Crystal  Symmetry  System  Theory  Result
cubic NaBaCeSbO6  F-43m  ε = -1.5% along [111], all other strain components zero  SevenNet-l3i5+D3(BJ) (machine-learned potential)  E_strained − E_unstrained 1.861 meV atom⁻¹; uniaxial normal stress (compression negative) -2.855 GPa
Zn2SeTe  R3m  +2.4% biaxial strain in the (0001) plane, other dimensions held  PET-MAD-S 1.6 (machine-learned potential)  E_strained − E_unstrained 11.25 meV atom⁻¹; mean in-plane stress σ∥ (positive = tensile) 2.754 GPa